At the DFT-PBEsol level, the band of the skeletal bend at C bonded to Mo and O (mixed with the skeletal bend at Mo bonded to five C and N; the higher in wavenumber of 2 such; 2 modes per cell) at the reacting site after the step Mo(CO)6 → Mo(CO)5* + CO on β-Si3N4(0001) with 6.0 NH2 and 6.0 NH per nm² (1.5 nm² cell) (remark: such values missed their lab check in r2SCAN+rVV10; the product may have lower forms) shows a harmonic freq. (intensity-weighted avg.) of 536 cm^-1.
At the DFT-PBEsol level, the band of the umbrella of CH3 bonded to N (2 modes per cell) at the reacting site after the step O-Hf(C5H5)(NMe2)2* → O-HfH(C5H5)(NMe2)* + MeN=CH2 (earlier: HfCp(NMe2)3 binds at O-H and loses NMe2 as HNMe2) on α-cristobalite SiO2(101) with 4.9 single silanols per nm² (1.6 nm² cell) (remark: such values missed their lab check in r2SCAN+rVV10; the product may have lower forms) shows a harmonic freq. (intensity-weighted avg.) of 1390 cm^-1.
At the r2SCAN+rVV10 level, a gain peak (mostly the O-H stretch of weakly hydrogen-bonded OH bonded to two Hf) in the infrared difference spectrum (after less before, reacting groups only, field normal to the surface, 20 cm-1 line width) of the step OH* + aniline → NHPh* + H2O on (-111) facet of monoclinic HfO2 hydroxylated to 2.3 terminal and 2.3 bridging OH sites per nm² (simulation cell of 1.3 nm²) (remark: such values missed their lab check in r2SCAN+rVV10; the product may have lower forms) shows a harmonic wavenumber of 3588 cm^-1.
According to RPBE at r2SCAN's lattice, boron incorporated on the carbon sublattice complexed with interstitial fluorine in 4H-SiC in No. 186 (4H polytype, charge 0, Cs symmetry, local vibrational mode: the highest of 2, shared by the defect's B and F) (remark: may lie within the host's longitudinal optical band) has a harmonic wavenumber of 983 cm^-1.